Calculated properties

the reaction Ir(CH2CHCH2)3* → Ir(CH2CHCH2)2(CH2CHCH)* + H* on Ir(111) precovered with 3.7 NH per nm², 1.61 nm² cell by RPBE//rev-vdW-DF2 (remark: the layer rearranges into a lower form than its reference; counts from the reactant's rearranged layer; the top may be too high, as its layer is in a higher form than the reactant's; the search may have missed a lower arrangement of the layer; the barrier may be far too high, as the top wasn't joined to the reactant; the barrier may be too low, as DFT didn't follow the whole path; no saddle, as the path falls straight to the products; the reactant is unbound in this method, so this means little) -> barrier along the proposed path, relative to the adsorbed reactant 1.54 eV